{"formula": "tetragonal Cl5 F1 Fr2 Ga1 Na1", "sg": "I4mm", "xc": "HSE06 hybrid DFT", "remark": "doubtful: it includes the strain energy of another functional's geometry", "mixing enthalpy with respect to Fm-3m Fr2NaGaF6 and Fm-3m Fr2NaGaCl6 [meV per atom]": 13.72}
{"formula": "orthorhombic Cl3 F3 Fr2 Ga1 Na1", "sg": "Fmm2", "xc": "DFT (PBEsol)", "remark": "doubtful: the cell and its end members may not have kept one structure", "mixing enthalpy with respect to Fm-3m Fr2NaGaF6 and Fm-3m Fr2NaGaCl6 [meV per atom]": 49.54}